Computed values

DFT-PBEsol gives BaBe2ZnB2O6F2 (P-3) (at 8 GPa) a volume per atom of 9.3 Å3/atom. DFT-PBEsol predicts that ordered FeTe₀.₅Se₀.₅S (Pm, monoclinic) (at 4 GPa) has a volume per atom of 15.4 Å3/atom. DFT (r2SCAN) gives Bi₃SbO₂S₄ (Cm, monoclinic) (at 3 GPa) a volume per atom of 21.4 Å3/atom. DFT (r2SCAN) predicts that KLiSn4Br10 (I422) has a volume per atom of 31.2 Å3/atom.